Simulation summary

## 6H-RbMgF3, lithium atom occupying a magnesium lattice site, site 4f at 1/3 2/3 0.65
DFT-HSE06 results
remark: further charges may be stable
transition level above valence band (0/-1): 1.53 eV
transition level below conduction band (0/-1): 7.76 eV

## Ge2SeS (Pmc21), vanadium atom occupying a germanium lattice site, site 2b at 0.5 0.36 0.25, in the growth that favours it most
r2SCAN+rVV10 with HSE06 band edges results
remark: further charges may be stable
formation energy with Fermi level at valence band top (charge -3): 5.93 eV

## GaTi3N2 (10-11) (P63/mmc), outermost layer Ti, subsurface N, Ga (out of GaN), Ti, Ti, Ti, N (out of GaN) and N
DFT-r2SCAN results
work function: 3.35 eV

## PtAu (P-3m1)
DFT-r2SCAN results
formation energy: 0.05 eV/atom

## Na3NdSc2Te6 (C2/m), Nd on Sc's site, in the growth that favours it most
r2SCAN+rVV10 with HSE06 band edges results
formation energy with Fermi level at valence band top (charge 0): 0.15 eV

## Ca2Ta2O7 (C2/m), calcium interstitial
DFT-HSE06 results
remark: further charges may be stable
transition level above valence band (+2/+1): 4.89 eV
transition level below conduction band (+2/+1): 1.36 eV
transition level above valence band (+1/0): 5.09 eV
transition level below conduction band (+1/0): 1.16 eV

## orthorhombic SrSnO3 (Pnma), neutral Sn vacancy, Sn-rich
DFT-r2SCAN results
change of net moment: 0.0 μB

## GaPSe4 (P21/c)
r2SCAN+rVV10 results
layer spacing in the crystal: 6.23 Å
shortest contact between layers: 3.53 Å

## antifluorite Mg2Ge (Fm-3m)
r2SCAN with HSE06 band edges results
p type limit above valence band: -0.58 eV
n type limit below conduction band: -0.65 eV

## Cu2SiS3 (Cmc21), phosphorus atom occupying a silicon lattice site
DFT-HSE06 results
remark: further charges may be stable
transition level above valence band (+1/-1): 0.69 eV
transition level below conduction band (+1/-1): 1.77 eV

## Ga3AlN4 (Cm), aluminum vacancy
DFT-HSE06 results
transition level above valence band (0/-1): 1.74 eV
transition level below conduction band (0/-1): 1.99 eV
transition level above valence band (-1/-2): 1.87 eV
transition level below conduction band (-1/-2): 1.86 eV
transition level above valence band (-2/-3): 2.48 eV
transition level below conduction band (-2/-3): 1.25 eV

## γ-Mg2GeO4, neutral oxygen vacancy, O-rich
DFT-r2SCAN results
unrelaxed formation energy: 5.53 eV
change of net moment: 0.0 μB

## WxZr1−xS2 (x = 0.65) (R3m), random alloy
r2SCAN+rVV10 results
mixing energy: 78.2 meV/atom
interaction parameter: 1.031 eV per shared site
net spin moment: 0.00 μB/atom
density: 6.12 g/cm³
volume above Vegard's law: -0.8 %

## L12 Ni3Si, dilute P solute
DFT-r2SCAN results
remark: it replaces Si
heat of solution at saturation: 0.67 eV
change of volume: -0.4 Å³ per solute atom

## Ba3SiO5 (I4/mcm), oxygen interstitial
r2SCAN with HSE06 band edges results
remark: further charges may be stable
transition level above valence band (0/-2): 2.69 eV
transition level below conduction band (0/-2): 2.33 eV

## La5Sn3 (100) (I4/mcm), outermost layer La, subsurface Sn
DFT-r2SCAN results
moment within spheres of topmost atoms (La): 0.34 μB